{"compound": "In2Zr3Lu", "space_group": "P-3m1", "method": "r²SCAN", "volume [Å³ per atom]": 23}
{"compound": "SnGaCa2", "space_group": "P4/mmm", "method": "PET-OMat-S (machine-learned potential)", "formation energy [eV per atom]": -0.5}
{"compound": "Pb2Ti3O8", "space_group": "C2/m", "system": "+1% biaxial strain in the (010) plane", "method": "PBEsol", "remark": "without LO-TO splitting", "highest zone-center phonon frequency [cm⁻¹]": 658}
{"compound": "SnCdNa2Te4", "space_group": "I-4", "method": "HISS+SOC", "theoretical band gap [eV]": 2.1}